1. bare monoclinic ZrO2(-111), O atom (bonded to C; 2.9 Å above the adsorbate-free surface's top heavy atom; one of 2 alike) of intact adsorbed W(CO)6, coverage 0.75 per nm²: r2SCAN+rVV10 bonded O–C distance 1.15 angstrom